First-principles data

Calculations on the Fm-3m BaF2 (111)/Pbca HfO2 (010) heterojunction with r2SCAN+rVV10 with HSE06 band edges yield a hole barrier from BaF2 into HfO2 of -1.89 eV and an electron barrier from HfO2 into BaF2 of 0.933 eV.
With r2SCAN+rVV10 with HSE06 band edges, we obtain for the Pnma GdAlO3 (001)/F-43m SiC (110) heterojunction (remark: 4f levels left out) a hole barrier from GdAlO3 into SiC of -3.02 eV and an electron barrier from SiC into GdAlO3 of 1.60 eV.